DFT results

According to vdW-DF2, Rb<sub>2</sub>Co<sub>2</sub>NiS<sub>4</sub> (Fmmm, No. 69) (remark: doubtful: the gap is so narrow that the bands may be inverted) has an electron effective mass m* of 3.90 m_e.

According to HSEsol, a Mg<sub>2</sub>Pb<sub>3</sub>S<sub>4</sub>Se(11-20) slab (R-3m, No. 166) (d<sub>slab</sub> = 8.0 Å) (remark: doubtful: the cells may differ in a second way, such as a distortion that only some of them made, so their differences needn't come from the stated change) has a conduction band minimum below the vacuum level of 3.1 eV.

At the r²SCAN+D3(BJ) level, ZrS<sub>2</sub>I<sub>2</sub> (P-1, No. 2) shows a direction-averaged hole mass m<sub>h</sub> (harmonic mean) of 1.492 m_e.

At the PET-OMat-S (machine-learned potential) level, a neutral Al-site vacancy in TaCu<sub>2</sub>Al (P4/mmm, No. 123) (supercell size: 32 atoms, reference: pure elements) shows a formation energy of 1.7 eV.

At the PBEsol+D3 level, a wurtzite LiBr(10-10) slab (d<sub>slab</sub> = 14.3 Å) shows a specific surface energy of 0.3 J/m².

At the WC level, a TaIrZn<sub>2</sub>(110) slab (F-43m, No. 216) (d<sub>slab</sub> = 6.5 Å) shows a work function φ of 4.6 eV.

At the PBEsol level, Ca<sub>2</sub>PdCuP<sub>2</sub> (P-6m2, No. 187) (remark: doubtful) shows a D(E) averaged from about 0.4 eV below to about 0.4 eV above E<sub>F</sub> of 0.269 states/eV per atom.

According to PET-OMat-S (machine-learned potential), Ti-site Nb (next to 1 Pd and 13 Ti) in Ti<sub>4</sub>Pd (I4/mmm, No. 139) (1 of 20 replaced) has a ΔE<sub>sub</sub> of 0.0 eV.

At the HSE06 level, Pt<sub>2</sub>SnBi (P-6m2, No. 187) (remark: doubtful: it includes the strain energy of another functional's geometry) shows an E<sub>f</sub> of -0.5 eV per atom.

At the PBEsol level, a neutral Cu-site vacancy (next to 9 Cu and 3 Si) in Cu<sub>5</sub>Si (P-62m, No. 189) (36-atom supercell, Si-rich conditions) shows a formation energy of 0.8 eV.

At the PBEsol level, the (110) surface of YScPd2 (P4/mmm) (7.1 Å film) shows a specific surface energy of 1.2 J/m².

According to r²SCAN+D4+SOC, an Ag<sub>4</sub>CuAl<sub>3</sub>(110) slab (P2/m, No. 10) (d<sub>slab</sub> = 7.4 Å) (remark: doubtful: it includes the strain energy of another functional's geometry) has a specific surface energy of 1.0 J/m².

According to r2SCAN, a Ta<sub>2</sub>WCo<sub>9</sub>(0001) slab (P-3m1, No. 164) (d<sub>slab</sub> = 6.2 Å) has a magnetization M of 0.5 Bohr magnetons per atom.

According to PBEsol, Ge substituting for Sn (next to 4 S and 2 Se) in Pb2Sn2S3Se (Pm) (1 in 8) has a cell parameter a of 7.180 angstrom, a unit-cell parameter b of 4.127 angstrom, a c lattice constant of 7.193 angstrom, a ⟨d⟩ from the doped site to its 6 NNs of 2.820 angstrom and a relative change in mean atomic volume of -0.843 %.

At the HISS level, a (100) thin film of Zr<sub>2</sub>Co<sub>2</sub>Sn (~11 Å thick, indexed on the ordered crystal's axes, outermost Co replaced by Mn) shows a theoretical band gap of 0.0 eV.

At the HSE06 level, TiAgZnIn (P4mm, No. 99) shows a theoretical band gap of 0.0 eV.

According to PBEsol, Ba<sub>3</sub>Se<sub>2</sub>Po (P-3m1, No. 164) has an elastic constant C<sub>13</sub> of 27.06 GPa, an elastic constant C<sub>33</sub> of 53.42 GPa, an elastic constant C<sub>44</sub> of 28.93 GPa, a ν<sub>H</sub> of 0.263, a longitudinal sound speed in the polycrystalline material of 3.324 km/s and a transverse sound velocity v<sub>t</sub> of the polycrystalline aggregate of 1.885 km/s.

According to PBEsol, a BaIrRhP<sub>2</sub>(100) slab (I-4m2, No. 119) (d<sub>slab</sub> = 7.8 Å) (remark: doubtful: the cells may differ in a second way, such as a distortion that only some of them made, so their differences needn't come from the stated change) has a specific surface energy of 1.1 J/m².

At the MS0 level, Nb<sub>2</sub>Ru<sub>3</sub>Al (P4/mmm, No. 123) shows a D(E) averaged from about 0.2 eV below to about 0.2 eV above E<sub>F</sub> of 0.667 states/eV per atom.

According to PBEsol, Fe<sub>6</sub>Ga<sub>2</sub>Al (C2/m, No. 12) has a lowest ω<sub>opt</sub>(Γ) (< 0 if imaginary) of 58.59 cm⁻¹.

According to PBEsol, Rb<sub>6</sub>TeSF<sub>2</sub> (Fm-3m, No. 225) has a transverse sound velocity v<sub>t</sub> of the polycrystalline aggregate of 1.847 km/s and a Debye temperature Θ<sub>D</sub> from the average sound velocity of 194.2 K.

According to PBEsol, Na<sub>2</sub>MoCl<sub>5</sub>F (Cm, No. 8) has a D(E) averaged from about 0.4 eV below to about 0.4 eV above E<sub>F</sub> of 0.395 states/eV per atom, a spin polarisation in the vicinity of the Fermi level of 99.64 % and a max. atomic spin moment m<sub>s</sub> of 1.582 Bohr magnetons.

At the PBEsol level, an ordered Hf<sub>0.5</sub>Ti<sub>0.5</sub>As<sub>0.5</sub>P<sub>0.5</sub>(11-20) slab (P-3m1, No. 164) (d<sub>slab</sub> = 5.4 Å) shows a D(E) averaged from about 0.2 eV below to about 0.2 eV above E<sub>F</sub> of 0.478 states/eV per atom.

At the HSE06 level, an ordered W<sub>0.625</sub>Mo<sub>0.375</sub>(10-10) slab (R32, No. 155) (d<sub>slab</sub> = 4.1 Å) shows a work function φ of 4.4 eV.

At the PET-OMat-S (machine-learned potential) level, a neutral Au-on-Ge antisite defect in CaAu<sub>2</sub>GaGe (P4/nmm, No. 129) (supercell size: 30 atoms, reference: pure elements) shows a formation energy of 0.3 eV.

According to PBE0-1/3, a neutral Mo-on-In antisite defect in Mo<sub>3</sub>InS<sub>3</sub> (P6<sub>3</sub>/m, No. 176) (calculated in a cell of 28 atoms) (remark: doubtful: the k-mesh, or the interpolation on it, may be too coarse) has a theoretical maximum gap around the Fermi energy of 1.457 eV and a theoretical HOMO-LUMO gap of 1.457 eV.

According to AM05, InBi (P-6m2) has a theoretical band gap of 0.0 eV.

According to PBEsol, YScNb2O8 (P2) has a direction-averaged hole mass m<sub>h</sub> (harmonic mean) of 2.247 m_e.

According to r2SCAN, an orthorhombic perovskite YGaO<sub>3</sub>(100) slab (d<sub>slab</sub> = 11.1 Å) has a specific surface energy of 1.4 J/m².

According to HSE06+D3, a sheet of PbZnTe2 (R3m) (1 layer) (remark: doubtful) has an ionization potential (IP) of 5.9 eV.

According to HSE06, P substituting for Cu in delafossite CuAlO2 (R-3m) (1 in 13) has a theoretical maximum gap around the Fermi energy of 1.516 eV, a theoretical HOMO-LUMO gap of 1.340 eV, a total spin magnetic moment of the cell of 2 Bohr magnetons and a max. atomic spin moment m<sub>s</sub> of 0.393 Bohr magnetons.

According to HSE06, a two-dimensional (2D) nanosheet of In<sub>2</sub>HfSe<sub>3</sub> (P2<sub>1</sub>/m, No. 11) (1L nanosheet) has an ionization potential (IP) of 4.4 eV.